First-principles data

Chromium substituting for tin (Cr(Sn)) in SnCdAg2SSe3 (space group Cm) (1 in 4) was studied in GGA-PBEsol, where its total spin moment ms of the cell equals 1.926 Bohr magnetons and its largest single-site spin moment (m_max) equals 1.933 Bohr magnetons.
A neutral chlorine-site vacancy (V(Cl)) (next to 1 Fr and 5 Tl) in Tl2FrCl3 (space group I4/mmm) (30-atom cell) was studied in r²SCAN, where its total spin moment ms of the cell equals 1 Bohr magnetons and its largest single-site spin moment (m_max) equals 0.225 Bohr magnetons.
Al substituting for Pb in pyrite-type PbO2 (space group Pa-3) (1 in 16) was studied in PBEsol+SOC (remark: doubtful: the run may have ended in a false, metastable or unconverged electronic or spin state), where its total spin moment ms of the cell equals 0.004 Bohr magnetons and its largest single-site spin moment (m_max) equals 0.007 Bohr magnetons.
Within GGA-PBEsol, calcium substituting for potassium (Ca(K)) (3-fold site) in NbK7As4 (space group Pmn21) (1 in 14) is found to have a total spin moment ms of the cell of 1 Bohr magnetons and a largest single-site spin moment (m_max) of 0.181 Bohr magnetons.
Within GGA-PBEsol, a neutral silicon-site vacancy (V(Si)) (site 3 of 5) in Ge11Si5 (space group Cm) (48-atom cell) (remark: doubtful) is found to have a total spin moment ms of the cell of 0.418 Bohr magnetons and a largest single-site spin moment (m_max) of 0.038 Bohr magnetons.
Within MN12-SX, neutral interstitial tungsten (W(i)) in MoW3S7Se (space group Pm) (24-atom cell) (remark: doubtful) is found to have a total spin moment ms of the cell of 0.000 Bohr magnetons and a largest single-site spin moment (m_max) of 0.000 Bohr magnetons.
A neutral Cr vacancy in MgCrGaS4 (space group Imma) (28-atom cell) was studied in r²SCAN (remark: doubtful), where its total spin moment ms of the cell equals 6 Bohr magnetons.
Within HSE06+D3(BJ), vanadium substituting for tantalum in TaS2 (tantalum disulfide) (space group R-3m) (1 in 8) (remark: doubtful) is found to have a total spin moment ms of the cell of 4 Bohr magnetons.
K substituting for V in α-Sr2VO4 (space group I4/mmm) (1 in 5) was studied in HSE03, where its total spin moment ms of the cell equals 1 Bohr magnetons and its largest single-site spin moment (m_max) equals 0.594 Bohr magnetons.
Within r²SCAN, V substituting for Ta in TaTe4 (space group P4/mcc) (1 in 8) (remark: doubtful: the moment doesn't fit the electron count, so bands are partly filled on this k-mesh) is found to have a total spin moment ms of the cell of 1.748 Bohr magnetons and a largest single-site spin moment (m_max) of 1.834 Bohr magnetons.
Within WC, a neutral Nb vacancy in Mg4AlNbO8 (space group F-43m) (56-atom cell) is found to have a total spin moment ms of the cell of 5 Bohr magnetons and a largest single-site spin moment (m_max) of 0.857 Bohr magnetons.
Titanium substituting for yttrium (Ti(Y)) (site 1 of 3) in NiY6I10 (space group P-1) (1 in 12) was studied in r²SCAN, where its total spin moment ms of the cell equals 1 Bohr magnetons and its largest single-site spin moment (m_max) equals 1.104 Bohr magnetons.